Calculated properties

compound  symmetry  case  method  remark  result
amorphous Ga-Zn-O with Ga:Zn = 1:5  -  O atom (neighbours Ga at 1.91 Å (which has 4 O), Zn at 1.96 Å (4 O), Zn at 1.98 Å (3 O), Zn at 1.98 Å (3 O); 2.64 Å from the defect) at an O vacancy holding one H (charge +1; as H on metal; the missing O was bonded to 5 Zn; nearest metals Zn at 2.1 Å, Zn at 2.1 Å, Zn at 2.4 Å, Zn at 2.4 Å and Zn at 2.8 Å)  HSE06 ΔSCF on r²SCAN geometries  not checked against measurements; a learned potential made the glass; without the cell's charged background, about 0.2 eV higher per unit of positive charge  O 1s XPS binding energy shift vs. the mean over O atoms in the defect-free film 0.82 eV
Bi3SbTe6  R-3m  interstitial Ta, an ordered alloy  r²SCAN+rVV10  -  tantalum Bader net charge at a total defect charge of +5 1.49 e; tantalum Bader net charge at a total defect charge of +1 1.16 e
monoclinic ZrO2  P21/c  Ga on Zr's site, net spin 1 μB at charge 0 and 0 μB at charge -1  HSE06  the same atoms are lower as another defect; such values missed their lab check  effective phonon energy at charge 0, 0/-1 configuration coordinate 30 meV; lattice relaxation energy in charge state -1, starting from the relaxed structure of charge state 0 1.41 eV; S_HR in charge state -1, from the geometry of charge state 0 38; effective phonon energy at charge -1, 0/-1 configuration coordinate 33 meV; emission FWHM at 0 K for electron capture in charge state 0 0.56 eV
alpha-aluminium oxide  -  Cl_O–Ge_Al pair, charge -1, spin 1/2, about C1 symmetry, nucleus: Al with 5 O at 1.80 to 1.99 Å and 1 Cl at 2.12 Å, 4.4 Å from the atom with the most spin  r²SCAN on HSE06 geometries  the isotropic part lacks core polarization  isotropic component of the aluminum-27 hyperfine interaction 15.9 MHz; ²⁷Al anisotropic hyperfine constant b (A∥ = a + 2b) 1.18 MHz
O vacancy near an interface of the Hf0.5Zr0.5O2/SiO2/Si(001) stack  -  1.1 Å into the amorphous Hf0.5Zr0.5O2 from interface 2, the first interface of SiO2 with Hf0.5Zr0.5O2, at a site bonded to 1 Hf + 2 Zr  HSE06  one site in one model  net spin polarization N↑ − N↓ in charge state +1 1 μ_B; shortest Hf–Zr separation across the vacancy, charge state +1 3.38 Å; maximum Hirshfeld spin moment on a single atom (Hf), charge state +1 0.28 μ_B
single Ni adatom on a bare TiO2 anatase (101) slab  -  -  HSE06+D3(BJ)//r²SCAN+rVV10  the same calculation in r2SCAN+rVV10 missed its lab check on metal adatoms; the adatom is metastable, as it's lower once it enters or rearranges the surface; it lies within the top layers, so is no ordinary adatom; the program warned about an electronic state  ΔE_ads from the free atom (negative = exothermic) -2.378 eV
scandium trialuminide (Al3Sc)  Pm-3m, no. 221  freestanding 0.71-nm-thick (111)-oriented thin film, thickness: 3 atomic layers, top-side adsorbate: ordered N at 3.5 atoms/nm², temperature: 300 K, transport direction: [1-21]  r2SCAN  not checked against measurements; for the clean film: very sensitive to the Fermi level  fraction of the adsorbate-free film's ballistic conductance along the same lattice direction 1.72
sphalerite zinc(II) selenide  -  Mn_Zn, most favourable atomic arrangement for each defect charge  r2SCAN  not checked against measurements  one third of the trace of the isotropic elastic dipole tensor, Tr(P)/3, in the 0 charge state (positive if the defect expands the lattice) 2.0 eV
indium gallium zinc oxide (ZnInGaO4)  R3m, no. 160  Ta_In, ordered structure, +2 charge state  r²SCAN + T-matrix  not checked against measurements; the defect's scattering is probably a little low; a charged defect's resonance can depend on the cell's size; the real, disordered material conducts heat much less well  lowest phonon scattering resonance frequency (sharp or broad) from phase-shift analysis 1.9 THz
C on Si's site near the interface of nitrided SiO2 on the polar faces of 4H-SiC  -  1.1 Å into the 4H-SiC from interface 2, the C face, (000-1), of 4H-SiC against nitrided SiO2, at a site bonded to 2 C + 2 N  HSE06  one site in one model; includes a wider rearrangement of the stack; its rebonding leaves an atom further out short of a bond; this method missed its lab check  effective electron correlation energy, U_eff, of the defect in charge state 0 0.61 eV
S at the Mo(110)/TaN(0001) coincidence interface with Ta-terminated WC-type TaN  -  one solute atom per 1.05 nm², with TaN strained 1.4% and -0.7% to fit a 15:14 surface-cell match at 0.4° rotation  PBEsol  the same calculation in r2SCAN missed its lab check; an idealized interface, with no sites tried inside the TaN  change in ideal work of separation per segregant atom, Rice-Wang thermodynamic model, segregant on the Mo fracture surface (negative if embrittling) -3.54 eV
gaseous CoCp(NCMe)  -  name: (acetonitrile)(cyclopentadienyl)cobalt  B2GP-PLYP-D3(BJ)//ωB97X-D3(BJ)  the singlet is spin-contaminated, so the true gap may differ much; a ground state's spin is unsure; spin-contaminated  triplet-to-singlet electronic energy change -0.28 eV
bilayer of BiTeI (Te-Bi-I from the bottom) in AbC AbC stacking  -  stacking notation starts at the bottom, capitals mark anions  optB86b-vdW  not checked against measurements; sensitive to the choice of valence shells  interlayer spacing d (between the facing atomic planes) 3.165 Å
hydroxylated m-HfO2(-111) (2.3 terminal OH and 2.3 μ-OH per nm²)  -  band of the O-H stretch of OH bonded to Hf and Zr (one mode per cell) at the reacting site after the step O-H* + ZrCl4 → O-ZrCl3* + HCl, cell covering 1.3 square nanometres  r²SCAN+rVV10  not checked against measurements; the product may have lower forms  per-cell infrared absorption intensity for light polarized normal to the surface 1.3 km/mol
In adatom defect in free-standing monolayer GaSe  -  -  rev-vdW-DF2  a carrier spreads over the cell; not checked against measurements  neutral defect formation energy relative to bulk In 1.30 eV
clean β-Ga2O3(010) surface  -  S atom (in SH; bonded to H, and to 2 Ga of the surface) of reacted H2S (split into SH (on Ga) and H (on O)), 0.73 nm⁻² coverage  HSE06 ΔSCF on r²SCAN+rVV10 geometries  not checked against measurements; the surface is metastable, as it has a lower form; other products may be lower  sulfur 2p3/2 core-electron binding energy shift (ΔCEBE) from S bonded to 2 H in gaseous H2S -1.20 eV
the reaction HCOOH* → CHOH* + O* on Rh(111) precovered with 1.3 hfac per nm²  -  1.57 nm² cell, hfac: hexafluoroacetylacetonate  harmonic transition-state theory on optB88-vdW//rev-vdW-DF2  the same calculation in rev-vdW-DF2 missed its lab check on clean surfaces' barriers; the barrier may be too high, as the path starts above the reactants' lowest state  log10(k_f/s⁻¹) at 200 °C 1.4; log10(k_f/s⁻¹) at 300 °C 3.3; log10(k_f/s⁻¹) at 400 °C 4.6; lg(k_rev/s⁻¹) at 300 °C, site-normalised, unit coverages 5.9
zinc-blende gallium(III) arsenide  F-43m, no. 216  As_Ga–Vac_Ga pair, total magnetization (μB): 1 for q = 0, 0 for q = -1  r2SCAN  depends on the cell's size; from an extrapolated curve; such barriers missed their lab check, and real ones can be far lower  classical electron-capture energy barrier from the crossing of the configuration-coordinate curves, initial charge 0 0.76 eV; hole capture barrier E_b (classical, CCD, initial charge state q = -1) 0.07 eV
Ti(N(CH3)2)2Cl2 adsorbed on Al-terminated γ-TiAl(110) precovered with 7.3 CH3 per nm²  -  1.37 nm² of surface per periodic cell  r²SCAN+rVV10//rev-vdW-DF2  the same calculation in rev-vdW-DF2 missed its lab check on clean surfaces; the surface itself rearranges; the layer rearranges into a lower form than its reference; an adsorbed state may be short-lived; the slab's lower magnetic state isn't used  adsorption energy, with more negative values meaning stronger binding -0.52 eV
amorphous In-Ga-O with In:Ga = 1:5  -  O atom (neighbours Ga at 1.85 Å (which has 5 O), Ga at 1.88 Å (5 O), Ga at 1.94 Å (4 O); 2.62 Å from the defect) at an O vacancy (charge 0; the missing O was bonded to 3 Ga; nearest metals Ga at 1.5 Å, Ga at 1.6 Å, Ga at 2.1 Å, Ga at 3.3 Å and Ga at 3.4 Å)  r2SCAN  not checked against measurements; a learned potential made the glass; with the core hole its sign may differ  initial-state contribution to the O 1s binding energy shift from the average over O atoms in the defect-free film 0.43 eV; initial-state oxygen 1s core-electron binding energy minus that of the same atom without the defect 0.54 eV
the gas-phase dissociative electron attachment e⁻ + Ni(OH)(dmamp) → Ni(OH) + dmamp⁻  -  dmamp: 1-dimethylamino-2-methyl-2-propoxo  B2GP-PLYP-D3(BJ)//ωB97X-D3(BJ)  not checked against measurements; spin-contaminated; an electronic state is unsure  0 K thermochemical threshold energy 3.03 eV
Hf(NMe2)4 adsorbed on β-Si3N4(0001) with 6.0 Si-H and 6.0 NH per nm²  -  adsorbed as the whole molecule, 0.67 per square nanometre  r²SCAN+rVV10  not checked against measurements  E_ad (negative values indicate attraction to the surface) -0.84 eV
hafnon (hafnium orthosilicate)  -  Fe_Hf, charge state -2, spin state S = 2, symmetry close to D_2d  HSE06  -  spin population summed over all Fe atoms 3.77 electrons; spin population summed over all Hf atoms 0.01 electrons; spin population summed over all O atoms 0.21 electrons; spin population summed over all Si atoms 0.01 electrons
2×1-reconstructed silicon (001) surface passivated with hydrogen  -  reaction Si(SiH3)4(g) + H* → Si(SiH3)3* + SiH4(g) (exchange with a surface group; the two bonds swap partners) at a surface Si atom, calculated in a cell of 2.36 square nanometers  r²SCAN+rVV10  not checked against measurements  adsorption energy prior to reaction (negative values indicate binding) -0.53 eV; reaction energy from separated reactants to separated products -0.54 eV; reaction energy from isolated reactants to adsorbed products (before desorption) -0.56 eV; ΔE_des (gaseous product) 0.03 eV